{"compound": "BaSr2Sb2", "space_group": "P-3m1, #164", "method": "vdW-DF3-opt1", "compression modulus [GPa]": 30}
{"compound": "SrVNO2", "space_group": "P4mm, #99", "method": "DFT-PBEsol", "compression modulus [GPa]": 99}
{"compound": "Ti2Ru3AgAl2", "space_group": "I-4m2, #119", "method": "PET-MAD-S 1.6 (machine-learned potential)", "compression modulus [GPa]": 178}
{"compound": "MgTa3B8", "space_group": "P6/mmm", "method": "SevenNet-0 (machine-learned potential)", "compression modulus [GPa]": 279}
{"compound": "TaHfWMo", "space_group": "F-43m", "method": "DFT-PBEsol", "compression modulus [GPa]": 217}
{"compound": "CaAl2Si2", "space_group": "P63/mmc, #194", "method": "DFT-PBEsol", "compression modulus [GPa]": 64}
{"compound": "TaPdCu", "space_group": "P-6m2, #187", "method": "DFT-PBEsol", "compression modulus [GPa]": 215}
{"compound": "Zr5RuAl4", "space_group": "P4/mmm, #123", "method": "DFT-PBEsol", "compression modulus [GPa]": 118}
{"compound": "Mo3Te2SSe3", "space_group": "Cm, #8", "method": "rVV10", "compression modulus [GPa]": 47}
{"compound": "BeCd2S3", "space_group": "I-4m2", "method": "PET-OMAD-S (machine-learned potential)", "compression modulus [GPa]": 69}
{"compound": "Sc6Al2NO", "space_group": "Fm-3m", "method": "DFT-PBEsol", "compression modulus [GPa]": 113}
{"compound": "NbWMo2", "space_group": "F-43m, #216", "method": "PET-OMAD-S (machine-learned potential)", "compression modulus [GPa]": 242}